Computed values

a-InGaZnO4, one Ar atom, at one cell's bottleneck, in a ring of 3 Ga, 2 In and 5 O atoms, centred 1.79 Å from the nearest atom of the undisturbed glass, closest contact Ar to O 2.47 Å
functional: r2SCAN on r2SCAN+rVV10 geometries
remark: not checked against measurements; a learned potential made the glass; bonds of the glass change; a lower path may be missing
activation energy of permeability (peak of the lowest-barrier path across the glass, gas-phase reference): 5.00 eV
diffusion energy barrier ΔE_diff (top of the easiest pathway through the glass, with the lowest-energy site as zero): 4.17 eV